First-principles data

| Formula | System | Method | Remark | Solution energy per indium atom from bixbyite In2O3, releasing monoclinic HfO2 [eV per In] |
|---|---|---|---|---|
| slab model of the monoclinic HfO2 (001) surface (P21/c, free-standing, 6 cation layers) | 2×1 in-plane supercell, bare slab, 2 In replacing Hf plus 1 O vacancy in a 53 Å² cell, dopants in the topmost cation layer | one-shot HSE06 on r²SCAN+rVV10 orbitals and geometries | not checked against measurements | 0.008 |